monoclinic Pb3ZrTi2O9 in #6, +3.6% biaxial strain in (001), no Poisson relaxation / GGA-PBEsol / total energy per atom referenced to zero strain: 24.30 meV/atom / average in-plane stress (σxx + σyy)/2 (tensile > 0): 7.789 GPa
tetragonal ordered Hf0.5Zr0.5O2 in #115, [110] axis strained by +1.6%, remaining dimensions unchanged / PET-OMat-S+D3(BJ) (machine-learned potential) / total energy per atom referenced to zero strain: 4.055 meV/atom / uniaxial normal stress (compression negative): 7.217 GPa
monoclinic Pd3Rh3SbBi5 in #8, -1.2% strain applied along the [010] axis / MACE-MPA-0 (machine-learned potential) / total energy per atom referenced to zero strain: 0.631 meV/atom / uniaxial normal stress (compression negative): -0.752 GPa
rhombohedral Pb2SnHfO6 in #160, -1.5% strain applied along the [11-20] axis / GGA-PBE / total energy per atom referenced to zero strain: 2.006 meV/atom / uniaxial normal stress (compression negative): -2.806 GPa
monoclinic SnMgSiGeN4 in #8, (001) biaxial strain, ε = +2% / GGA-PBEsol / total energy per atom referenced to zero strain: 7.661 meV/atom / average in-plane stress (σxx + σyy)/2 (tensile > 0): 4.911 GPa
wurtzite gallium monoarsenide in #186, +0.75% strain applied along the [0001] axis / GGA-PBEsol / total energy per atom referenced to zero strain: 0.555 meV/atom / uniaxial normal stress (compression negative): 1.044 GPa
hexagonal MnIn2TiO6 in #187, -2% strain applied along the [11-20] axis / MACE-MPA-0 (machine-learned potential) / total energy per atom referenced to zero strain: 1.754 meV/atom / uniaxial normal stress (compression negative): -2.249 GPa
fluorite-type CoSi2 in Fm-3m, +6.75% shear strain between [110] and [001] / GFN1-xTB (tight binding) / total energy per atom referenced to zero strain: 10.86 meV/atom / shear stress: 3.718 GPa
h-BN in P63/mmc, +2% uniaxial strain along [1-100] / rev-vdW-DF2 / total energy per atom referenced to zero strain: 8.955 meV/atom / uniaxial normal stress (compression negative): 16.17 GPa
tetragonal sodium rhenate(VII) in #88, +3.6% biaxial strain in (001), no Poisson relaxation / WC / total energy per atom referenced to zero strain: 6.814 meV/atom / average in-plane stress (σxx + σyy)/2 (tensile > 0): 1.990 GPa
rhombohedral ordered MnTe0.75Se0.25 in #166, +0.75% strain applied along the [0001] axis / MACE-MPA-0 (machine-learned potential) / total energy per atom referenced to zero strain: 0.238 meV/atom / uniaxial normal stress (compression negative): 0.437 GPa
orthorhombic Co5Pd in #38, (001) biaxial strain, ε = +3% / MEAM (force field) / total energy per atom referenced to zero strain: 24.28 meV/atom / average in-plane stress (σxx + σyy)/2 (tensile > 0): 10.34 GPa
MnCoNi2 in Pmmm, -0.8% biaxial strain in the (001) plane / MEAM (force field) (remark: not the ground state) / total energy per atom referenced to zero strain: 1.478 meV/atom / average in-plane stress (σxx + σyy)/2 (tensile > 0): -2.619 GPa
rhombohedral CoNiSi4 in #166, +2% biaxial strain in (0001), no Poisson relaxation / PET-OMat-S (machine-learned potential) / total energy per atom referenced to zero strain: 10.12 meV/atom / average in-plane stress (σxx + σyy)/2 (tensile > 0): 6.127 GPa
trigonal ordered Si0.25Ge0.75 in #156, (0001) biaxial strain, ε = +1.5% / LDA / total energy per atom referenced to zero strain: 5.636 meV/atom / average in-plane stress (σxx + σyy)/2 (tensile > 0): 2.693 GPa
B2 CoFe, (001) biaxial strain, ε = -3% / MACE-MPA-0 (machine-learned potential) / total energy per atom referenced to zero strain: 18.43 meV/atom / average in-plane stress (σxx + σyy)/2 (tensile > 0): -7.862 GPa
tetragonal Ni2Cu in #139, (001) biaxial strain, ε = -1% / MACE-MPA-0 (machine-learned potential) / total energy per atom referenced to zero strain: 1.547 meV/atom / average in-plane stress (σxx + σyy)/2 (tensile > 0): -2.271 GPa
trigonal Cd2MgS3 in #156, (0001) biaxial strain, ε = +2.4% / PET-OMat-S (machine-learned potential) / total energy per atom referenced to zero strain: 8.307 meV/atom / average in-plane stress (σxx + σyy)/2 (tensile > 0): 2.164 GPa
orthorhombic RuCuAl4 in #65, (100) biaxial strain, ε = +2% / PET-MAD-S 1.6 (machine-learned potential) / total energy per atom referenced to zero strain: 7.788 meV/atom / average in-plane stress (σxx + σyy)/2 (tensile > 0): 4.361 GPa
Ni3Zn3Ge2 in Pmm2, +2.25% shear strain between [001] and [010] / PET-OMAD-S (machine-learned potential) / total energy per atom referenced to zero strain: 0.941 meV/atom / shear stress: 1.063 GPa
corundum-type indium sesquioxide, (0001) biaxial strain, ε = +1.5% / CHGNet 0.3.0 (machine-learned potential) / total energy per atom referenced to zero strain: 3.889 meV/atom / average in-plane stress (σxx + σyy)/2 (tensile > 0): 2.977 GPa
rhombohedral ordered Cd0.6Hg0.4Te in #160, (100) biaxial strain, ε = +2% / MACE-MPA-0 (machine-learned potential) / total energy per atom referenced to zero strain: 5.644 meV/atom / average in-plane stress (σxx + σyy)/2 (tensile > 0): 1.220 GPa
monoclinic TiGeSiO6 in #3, -3% biaxial strain in (001), no Poisson relaxation / GGA-PBEsol / total energy per atom referenced to zero strain: 22.11 meV/atom / average in-plane stress (σxx + σyy)/2 (tensile > 0): -6.973 GPa
NiVAs2 in Pmn21, +1.6% uniaxial strain along [100], other dimensions held / CHGNet 0.3.0 (machine-learned potential) (remark: doubtful: it relaxed to a cell whose proportions differ from the given one's by over 8%) / total energy per atom referenced to zero strain: 0.619 meV/atom / uniaxial normal stress (compression negative): 0.941 GPa
Cs2O in R-3m, +1.5% uniaxial strain along [1-100] / GGA-PBE / total energy per atom referenced to zero strain: 0.364 meV/atom / uniaxial normal stress (compression negative): 0.233 GPa
orthorhombic strontium hafnium oxide in #74, -0.5% strain applied along the [100] axis / PET-MAD-S 1.6 (machine-learned potential) / total energy per atom referenced to zero strain: 0.267 meV/atom / uniaxial normal stress (compression negative): -1.240 GPa
monoclinic CeCu3GaAl in #10, (010) biaxial strain, ε = -1.2% / LDA / total energy per atom referenced to zero strain: 3.204 meV/atom / average in-plane stress (σxx + σyy)/2 (tensile > 0): -2.878 GPa
orthorhombic HfTiV2O8 in #35, [100] axis strained by +2.4%, remaining dimensions unchanged / MACE-MPA-0 (machine-learned potential) / total energy per atom referenced to zero strain: 6.154 meV/atom / uniaxial normal stress (compression negative): 7.120 GPa
tetragonal InBP2 in #115, (001) biaxial strain, ε = +1.5% / r²SCAN / total energy per atom referenced to zero strain: 4.215 meV/atom / average in-plane stress (σxx + σyy)/2 (tensile > 0): 2.549 GPa
Au4InAg in R3, +2% biaxial strain in the (0001) plane / GGA-PBEsol (remark: doubtful) / total energy per atom referenced to zero strain: 7.525 meV/atom
monoclinic TiNbGe2Si2 in #5, +0.5% strain applied along the [100] axis / PET-MAD-S 1.6 (machine-learned potential) / total energy per atom referenced to zero strain: 0.267 meV/atom / uniaxial normal stress (compression negative): 1.141 GPa
indium monoarsenide, (001) biaxial strain, ε = -1% / PBE+D3 / total energy per atom referenced to zero strain: 1.247 meV/atom / average in-plane stress (σxx + σyy)/2 (tensile > 0): -0.697 GPa